Calculated properties

Calculations on an O vacancy with added 2 F near the interface of amorphous Al2O3 on amorphous InGaZn4O7 (1.9 Å into the amorphous Al2O3 from interface 1) with HISS (remark: one site in one model; the glass itself may hold the carrier; the same calculation in HSE06 missed its lab check) yield a +2/+1 trap level above the valence band edge of amorphous InGaZn4O7 of 0.91 eV.
With HISS, we obtain for V_O–N complex near the a-HfO2/a-InGaZn4O7 interface (0.9 Å into the amorphous InGaZn4O7 from interface 2) (remark: one site in one model; the glass itself may hold the carrier; includes a wider rearrangement of the stack; the same calculation in HSE06 missed its lab check) a +4/-1 trap level above the valence band edge of amorphous InGaZn4O7 of 2.66 eV.